## TaNbCr3Co in P2/m, #10, m/n superlattice, m = 1, n = 1
DFT (PBEsol) results
average distance from Nb to its 16 nearest neighbors: 2.855 Å
average distance from Ta to its 16 nearest neighbors: 2.852 Å